[DFT-r2SCAN] V2BeB3 (P63/mmc): bulk modulus = 263 GPa